First-principles data

[HSE06-D3(BJ)//r2SCAN+rVV10] bare m-ZrO2(-111) surface, reaction Zr(tfac)2* + Htfac(g) → Zr(tfac)3* + H* (on O) (tfac = trifluoroacetylacetonate) at a top Zr atom (originally bonded to 6 O), 1.33 nm² cell (remark: not checked against measurements; a state may be metastable; crowded by its periodic images; the last uptake includes an O atom's return to its site): reaction energy of ligand uptake = -0.19 eV
[rev-vdW-DF2//r2SCAN+rVV10] ZrF4 in the amorphous phase, reaction ZrH* + F* + SiH4(g) → ZrH2* + SiH3F(g) at a top Zr atom (originally bonded to 6 F), 1.39 nm² cell (remark: not checked against measurements; one site of one small amorphous model): reaction energy of ligand uptake = 1.01 eV
[RPBE//r2SCAN+rVV10] surface-fluorinated bixbyite In2O3(111) (F coverage: 3.4 atoms/nm²), reaction In(dmae)* + F* + Hdmae(g) → In(dmae)2* + HF(g) (dmae = 2-dimethylaminoethoxide) at a top In atom (originally bonded to 3 O and 3 F), 1.78 nm² cell (remark: not checked against measurements; a state may be metastable; crowded by its periodic images): reaction energy of ligand uptake = 1.27 eV
[RPBE//r2SCAN+rVV10] β-ZrF4(-111), reaction Zr(NMe2)3* + F* + Ga(NMe2)3(g) → Zr(NMe2)4* + GaF(NMe2)2(g) at a top Zr atom (originally bonded to 6 F), 1.80 nm² cell (remark: not checked against measurements; a state may be metastable): reaction energy of ligand uptake = 0.85 eV
[r2SCAN+rVV10] chlorinated monoclinic HfO2(-111), with 9.2 Cl per nm², reaction Hf* + Cl* + CH3COOH(g) → Hf(CH3COO)* + HCl(g) at a top Hf atom (originally bonded to 4 O and 3 Cl), 1.31 nm² cell (remark: not checked against measurements; includes the strain of a crowded layer; may include a rearrangement of the surface): reaction energy of ligand uptake = -0.97 eV
[HSE06-D3(BJ)//r2SCAN+rVV10] α-AlF3(01-12) with one added AlF3 unit, reaction Al(CF3COO)* + F* + CF3COOH(g) → Al(CF3COO)2* + HF(g) at the added Al atom (originally bonded to 5 F), 1.92 nm² cell (remark: not checked against measurements; a state may be metastable): reaction energy of ligand uptake = -0.73 eV
[ωB97M-V//r2SCAN+rVV10] 5-fold site on the GaF3(01-12) surface, reaction Ga* + F* + H2(g) → GaH* + HF(g) at a top Ga atom (originally bonded to 5 F), 2.01 nm² cell (remark: not checked against measurements; a state may be metastable): reaction energy of ligand uptake = 1.29 eV
[r2SCAN+rVV10] unmodified α-Al2O3(0001) surface, reaction AlCl3* + NMe3(g) → AlCl3(NMe3)* at a top Al atom (originally bonded to 3 O), 1.37 nm² cell (remark: not checked against measurements; a state may be metastable): reaction energy of ligand uptake = 1.34 eV
[r2SCAN+rVV10] surface-fluorinated bixbyite Y2O3(111) (F coverage: 3.1 atoms/nm²), reaction Y* + TMEDA(g) → Y(TMEDA)* (TMEDA = tetramethylethylenediamine) at a top Y atom (originally bonded to 3 O and 3 F), 1.94 nm² cell (remark: not checked against measurements): reaction energy of ligand uptake = -1.14 eV
[ωB97M-V//r2SCAN+rVV10] (10-14) surface of MnCl2, reaction Mn(NMe3)* + NMe3(g) → Mn(NMe3)2* at a top Mn atom (originally bonded to 5 Cl), 1.58 nm² cell (remark: not checked against measurements; a state may be metastable): reaction energy of ligand uptake = -0.40 eV
[ωB97M-V//r2SCAN+rVV10] 5-fold site on the CrF3(01-12) surface, reaction Cr* + F* + Sn(acac)2(g) → Cr(acac)* + SnF(acac)(g) at a top Cr atom (originally bonded to 5 F), 1.27 nm² cell (remark: not checked against measurements): reaction energy of ligand uptake = -1.72 eV
[RPBE//r2SCAN+rVV10] CdF2(111), reaction Cd* + F* + HCOOH(g) → Cd(HCOO)* + HF(g) at a top Cd atom (originally bonded to 7 F), 1.50 nm² cell (remark: not checked against measurements; a state may be metastable): reaction energy of ligand uptake = 0.19 eV